Simulation summary

[r2SCAN ΔSCF on r2SCAN+rVV10 geometries] amorphous SiO₂ bearing 4.1 OH groups per square nanometer, surface O atom (bonded to Si, and to Si of the adsorbate; 0.4 Å below the adsorbate-free surface's top heavy atom) beside the adsorbed product of the step O-SiMe(OMe)2* + H2O → O-SiMe(OH)(OMe)* + MeOH (earlier: SiMe(OMe)3 binds at O-H and loses OMe as MeOH), surface coverage 0.69 nm⁻² (remark: its lab check passed, but had no case like this; one small patch, and a learned potential made the glass; the surface is metastable, as it has a lower form; the product may have lower forms): O 1s binding energy (referenced to the vacuum level of the adsorbate-free surface, calibrated to one measured line) = 537.95 eV, binding energy offset of the oxygen 1s photoemission peak from the substrate's own peak = -0.25 eV, initial-state contribution to the substrate-referenced oxygen 1s binding-energy shift = -0.33 eV, O 1s final-state shift vs. the substrate line = 0.08 eV
[r2SCAN ΔSCF on r2SCAN+rVV10 geometries] hydroxylated m-HfO₂(1̄11) surface with terminal OH, bridging OH and H₂O coverages of 2.3, 2.3 and 2.3 nm⁻², surface O atom (bonded to Hf, and to C of the adsorbate; accepting an H bond from O; 0.2 Å above the adsorbate-free surface's top heavy atom) beside reacted hexafluorobutadiene (split into F (on Hf) and C4F5 (on O)), surface coverage 0.76 nm⁻² (remark: its lab check passed, but had no case like this; other products may be lower): O 1s binding energy (referenced to the vacuum level of the adsorbate-free surface, calibrated to one measured line) = 536.72 eV, binding energy offset of the oxygen 1s photoemission peak from the substrate's own peak = 1.98 eV, initial-state contribution to the substrate-referenced oxygen 1s binding-energy shift = 1.05 eV, O 1s final-state shift vs. the substrate line = 0.93 eV